Re2As3P5 [P1]
functional: HISS
average volume per atom: 17 Å³/atom

Ni₂HfSi₂ [I4/mmm, no. 139], -1% uniaxial strain along [001]
functional: r²SCAN
room-temperature resistivity: 12 μΩ·cm

AlGaN₂ [Pmmn, no. 59]
functional: HSEsol
computed minimum direct energy gap: 3.741 eV

Bi₂O₂Te (bismuth oxytelluride) [I4/mmm, no. 139]
functional: GGA-PBEsol
N(E) within ~0.2 eV of E_F: 0.058 states/eV per atom

Zn4S3Te [R3m]
functional: r²SCAN
lowest zone-center optical phonon frequency (negative if imaginary): 42.04 cm⁻¹

CaLiAs [P6₃/mmc, no. 194]
functional: WC
computed energy gap: 0.8 eV

TiVRhGa [F-43m]
functional: r2SCAN+D3(BJ)
maximum local spin moment: 2.405 μ_B

Au₂BaSiSe₂Te₂ [C2, no. 5]
functional: HSE12s
computed energy gap: 1.5 eV

1T-vanadium(IV) telluride
functional: r2SCAN+D3(BJ)
N(E) within ~0.2 eV of E_F: 0.727 states/eV per atom
Fermi-surface average of v_F: 2.457 10⁵ m/s
spin polarization near the Fermi level: 73.57 %
maximum local spin moment: 1.634 μ_B

AgPtPd₂ [P4/mmm, no. 123]
functional: r2SCAN+rVV10
N(E) within ~0.2 eV of E_F: 1.341 states/eV per atom
Fermi-surface average of v_F: 2.681 10⁵ m/s

AlTaSi [P3₂12, no. 153]
functional: GGA-PBEsol
ρ_ph(300 K) in the ab plane: 28.95 μΩ·cm
300 K lattice-scattering resistivity along c: 40.42 μΩ·cm
EPC constant λ: 0.436
electronic MFP λ_e (T = 300 K): 7.025 nm

YCuTe2 [P-3m1]
functional: HSE06
computed minimum direct energy gap: 1.511 eV

RhTa₂Si₂ [P4/mbm, no. 127]
functional: GGA-PBEsol
computed energy gap: 0.0 eV

β-Ge3N4 [P63/m], -2% biaxial strain in the (10-10) plane
functional: GGA-PBEsol
average volume per atom: 12 Å³/atom

MoP₄ (molybdenum tetraphosphide) [C2/m, no. 12]
functional: r²SCAN
room-temperature resistivity: 43 μΩ·cm

B3 zinc monoxide, -1.6% uniaxial strain along [110]
functional: optB86b-vdW
energy relative to the unstrained structure: 1.110 meV/atom
applied uniaxial stress (σ > 0 for tension): -1.753 GPa